According to PET-OMat-S (machine-learned potential), MgAgN (space group F-43m) has a wavenumber of the lowest-lying optical phonon at the Brillouin zone centre (negative if imaginary) of 125.8 cm-1.
According to PBEsol, α-gallium (biaxially strained by -1.2% in the (001) plane) has a wavenumber of the lowest-lying optical phonon at the Brillouin zone centre (negative if imaginary) of 81.11 cm-1.
At the optB88-vdW level, epsilon-iron (+1.5% (0001) biaxial strain, out-of-plane dimension fixed) shows a wavenumber of the lowest-lying optical phonon at the Brillouin zone centre (negative if imaginary) of 225.6 cm-1.
According to GFN1-xTB (tight binding), CuPt-ordered Ga2PAs (space group R3m) (-0.75% biaxial strain in the (11-20) plane) has a wavenumber of the lowest-lying optical phonon at the Brillouin zone centre (negative if imaginary) of 57.40 cm-1.
According to GFN1-xTB (tight binding), monoclinic Ge2Si (space group C2/m, monoclinic) (biaxially strained by +1% in the (001) plane) has a wavenumber of the lowest-lying optical phonon at the Brillouin zone centre (negative if imaginary) of 72.66 cm-1.
At the MACE-MPA-0 (machine-learned potential) level, Fe2Ni (space group Cmme) shows a wavenumber of the lowest-lying optical phonon at the Brillouin zone centre (negative if imaginary) of 44.76 cm-1.
According to PET-OMat-S (machine-learned potential), tetragonal HZO (space group P-4m2, tetragonal) (at 6 GPa) has a wavenumber of the lowest-lying optical phonon at the Brillouin zone centre (negative if imaginary) of 104.6 cm-1.
According to PET-OMAD-S (machine-learned potential), hexagonal MoN2Zr (space group P-6m2, hexagonal) (biaxially strained by +0.5% in the (0001) plane) has a wavenumber of the lowest-lying optical phonon at the Brillouin zone centre (negative if imaginary) of 146.2 cm-1.
According to GFN1-xTB (tight binding), orthorhombic AsIn4P3 (space group Pmm2, orthorhombic) has a wavenumber of the lowest-lying optical phonon at the Brillouin zone centre (negative if imaginary) of 36.65 cm-1.
According to PET-OMat-S (machine-learned potential), tetragonal Al2AsSb (space group P-4m2, tetragonal) has a wavenumber of the lowest-lying optical phonon at the Brillouin zone centre (negative if imaginary) of 58.31 cm-1.
According to PBEsol, a 2D form of hafnium diselenide has a wavenumber of the lowest-lying optical phonon at the Brillouin zone centre (negative if imaginary) of 97.03 cm-1.
At the MEAM (force field) level, tetragonal Co7Mn (space group P4/mmm, tetragonal) shows a wavenumber of the lowest-lying optical phonon at the Brillouin zone centre (negative if imaginary) of 73.36 cm-1.
According to SevenNet-0 (machine-learned potential), monoclinic Ga3LuO6 (space group Cm, monoclinic) has a wavenumber of the lowest-lying optical phonon at the Brillouin zone centre (negative if imaginary) of 68.17 cm-1.
In experiments on unstrained Nb2O5 (B, C2/c), the refractive index is 2.64 (at 632.8 nm). At the PBEsol level, orthorhombic niobium pentoxide (space group Pbam, orthorhombic) (+1% [010] uniaxial strain) shows a wavenumber of the lowest-lying optical phonon at the Brillouin zone centre (negative if imaginary) of 47.17 cm-1, a mean electronic dielectric constant ε∞ of 4.424 and a long-wavelength index of refraction (isotropic average) of 2.103.
At the PET-MAD-S 1.6 (machine-learned potential) level, trigonal CdO2Zn (space group P3m1, trigonal) (biaxially strained by +3% in the (0001) plane) shows a wavenumber of the lowest-lying optical phonon at the Brillouin zone centre (negative if imaginary) of 73.96 cm-1.
As measured, Ba0.5Sr0.5TiO3 (alloy, Pm-3m) has an electronic permittivity of 5.43 (298 K, square of refractive index, film deposited at 25% OMR, refractive index squared) and a refractive index of 2.37 (film, at 600 nm, 298 K). At the PBEsol level, tetragonal BST50 (space group I4mm, tetragonal) (+3% [100] uniaxial strain) shows a wavenumber of the lowest-lying optical phonon at the Brillouin zone centre (negative if imaginary) of -186.6 cm-1, a mean electronic dielectric constant ε∞ of 6.470 and a long-wavelength index of refraction (isotropic average) of 2.544.